First-principles data

ruthenium (Ru) in P63/mmc, no. 194, (0001)-oriented surface, Ru-terminated, with Ru beneath; DFT (r2SCAN); vacuum work function: 5.00 eV [expt.: Ru (hcp, P63/mmc): work function = 5.4 eV (single crystal, (0001) face)]
CsCl-type RuGa, (111)-oriented surface, Ga-terminated, with Ru beneath; DFT (r2SCAN); vacuum work function: 4.79 eV
AgCuInGaTe4 in I-4, In on Ga's site, in the growth that favours it most; r2SCAN+rVV10 with HSE06 band edges; defect formation energy at mid-gap: 0.04 eV
CuBSeS in Cc, neutral S vacancy, S-rich; DFT (r2SCAN); E_f: 3.11 eV
La5Ru3Al2 in I213, no. 199, dilute limit of As doping; DFT (r2SCAN) (remark: it replaces Al; with a chemical potential of -1.09 eV for the replaced atom); solution energy referenced to the solute's elemental chemical potential: -2.39 eV
GaAsO4 in C2221, (001) surface, ending in half a plane of Ga over O, from the bulk band edges; DFT (r2SCAN); valence band maximum below the vacuum level: 8.91 eV
CaAl2O(BO3)2 in R-3c, no. 167, silicon-for-aluminum substitution, in the growth that favours it most; r2SCAN with HSE06 band edges; defect formation energy at mid-gap: -0.14 eV
ordered Mg0.5Hg0.5S in P3m1, no. 156, mercury-on-sulfur antisite defect, site 1a at 0 0 0.63, in the growth that favours it most; r2SCAN with HSE06 band edges; formation energy at the VBM for charge state +2: -1.07 eV; formation energy at the VBM for charge state +1: 0.51 eV; formation energy at the VBM for charge state 0: 1.63 eV; formation energy at the VBM for charge state -1: 3.81 eV; formation energy at the VBM for charge state -2: 6.06 eV
Bi2S6O21 in P-1, (100) surface, ending in 2 O (out of SO2) over O (out of SO), O, S (out of SO), S (out of SO2) and 2 O; DFT (r2SCAN); ESS − EV (filled surface states): 0.16 eV; energy separation of unfilled surface states below the conduction-band bottom: 0.27 eV; azimuthally averaged tensile surface stress: 0.4 N/m
monoclinic tungsten dioxide in P21/c, no. 14, (100)-oriented surface, O-terminated, with W beneath, from the bulk band edges; r2SCAN+U; valence band maximum below the vacuum level: 4.66 eV
BaSc2Te4 in Pnma, La on Ba's site, in the growth that favours it most; r2SCAN+rVV10 with HSE06 band edges; defect formation energy at mid-gap: -0.35 eV
hexaindium heptasulfide (In6S7) in P21/m, no. 11, interstitial hydrogen atom; r2SCAN with HSE06 band edges (remark: further charges may be stable); number of unpaired electrons (q = +1): 0.00; number of unpaired electrons (q = 0): 1